DFT results

BaZnOS (P6$_{3}$mc) by HSE06+BSE → refractive index at λ = 589 nm from the Bethe–Salpeter equation 2.397
MgZr$_{3}$Cu$_{2}$NiAl$_{2}$ (Amm2) by r2SCAN → calculated density 5.909 g/cm3, mean nearest-neighbour distance 2.559 angstrom, a 4.093 angstrom, b-axis lattice constant 11.22 angstrom, c lattice constant 6.582 angstrom, average nearest-neighbor distance at the 9-coordinate Cu site 2.740 angstrom
WMo$_{3}$S$_{8}$ (P$\bar{6}$m2), +3.38% [1$\bar{1}$00]/[0001] shear strain by r²SCAN+D3(BJ) (remark: without LO-TO splitting) → highest Γ-point phonon frequency 476 cm⁻¹
Ti2O (Pnnm), on the lattice of Zr2O by PBEsol → density of states within about 0.2 eV of the Fermi energy 0.620 states/eV per atom, polarization-averaged intraband plasma energy 2.837 eV, orientationally averaged ρλ figure of merit 18.43 10⁻¹⁶ Ω m²
Ge$_{4}$S$_{5}$Se$_{3}$ (Pm) by rVV10 → lowest Γ-point phonon frequency excluding acoustic modes (imaginary reported as negative) 27.56 cm⁻¹
NaLuTe$_{2}$ (P$\bar{3}$m1) by HSE06 → theoretical bandgap energy 2.01 eV
AuAsTe4 (C2/m) by r2SCAN → a 12.80 angstrom, b-axis lattice constant 4.237 angstrom, c lattice constant 7.190 angstrom, calculated density 8.022 g/cm3, mean nearest-neighbour distance 2.857 angstrom, conventional-cell β 123.8 °
In (I4/mmm) by rev-vdW-DF2 → (ρλ)_ab 7.585 10⁻¹⁶ Ω m², ρλ figure of merit for c-axis transport 7.664 10⁻¹⁶ Ω m²
SrSnS$_{2}$ (R$\bar{3}$m) by LDA (remark: doubtful: it includes the strain energy of another functional's geometry) → formation enthalpy -1.35 eV atom⁻¹
Ti$_{6}$HfNb$_{2}$In$_{3}$ (Cmmm), biaxially strained by -1.2% in the (001) plane by r2SCAN → atomic volume 18.5 Å3/atom
Au$_{10}$ZnAg (C2/m) by BEEF-vdW → atomic volume 18.3 Å3/atom
RbHS (Cmcm) by r²SCANh → theoretical bandgap energy 4.17 eV
IrRuGe4 (P4/mmm) by BLYP (remark: doubtful: it includes the strain energy of another functional's geometry) → formation enthalpy 0.02 eV atom⁻¹
In$_{2}$GaAl$_{2}$Sb$_{5}$ (Imm2) by PBEsol → CBM effective mass 0.03 m_0
LaCaNiCu (Amm2) by r2SCAN → electron-phonon coupling strength λ 0.618, electronic mean free path at T = 300 K 3.655 nm
MgCN$_{2}$ (R$\bar{3}$m) by AFQMC → cohesive energy (E$_{coh}$) 5.394 eV atom⁻¹